Task: estimate the PBEsol on HSE06 geometries result for Ni on Hf's site in monoclinic HfO2 (P21/c) (charge +1, spin 1/2, about C1 symmetry, nucleus: O with 3 Hf at 2.03 to 2.16 Å, 3.01 Å from the atom with the most spin) (remark: a lower, rearranged state exists; the ground state is unsure).
Answer: ¹⁷O isotropic hyperfine coupling constant -1.87 MHz, uniaxial hyperfine constant b of the oxygen-17 nucleus (A∥ = a + 2b) -5.55 MHz, quadrupolar coupling constant χ of oxygen-17 -0.95 MHz and site spin magnetisation (Voronoi-cell integration) 0.034 electrons

Task: estimate the r²SCAN on HSE06 geometries result for the N_O-H_i associate in alpha-Al2O3 (R-3c) (charge -1, spin 1/2, about C1 symmetry, nucleus: O with 4 Al at 1.85 to 1.94 Å and 1 H at 2.03 Å, 2.03 Å from the atom with the most spin) (remark: this charge is never the stable one; in a test radical the isotropic part was over 25% off the all-electron value).
Answer: ¹⁷O isotropic hyperfine coupling constant -43.6 MHz and uniaxial hyperfine constant b of the oxygen-17 nucleus (A∥ = a + 2b) -9.55 MHz